{"formula": "uncharged aqueous species [Cd(C₂H₃O₂)(OH)(H₂O)₃]", "case": "octahedral, singlet, ligand bound by 2 carboxyl O; ligand, in any protonation state: acetate", "xc": "B3LYP-D4/C-PCM with 12 explicit outer waters", "avg. d(Cd–O_carboxyl) [Å]": 2.424, "mean Cd–OH bond distance [Å]": 2.186, "average Cd–OH₂ bond length [Å]": 2.384, "number of H-bonds donated to outer-shell waters": 7, "count of accepted hydrogen bonds from outer-sphere water": 6}